When ZnMgSr4Sb4 (Cm) is calculated with SOGGA, the mean electron mass is 0.28 electron masses.